Calculated properties

Crystal; Symmetry; Theory; net magnetization [μB/atom]
LiY2AsO6; P21/c; r²SCAN; 0.00
TiNb2WMoTc2; Pnma; r²SCAN; 0.00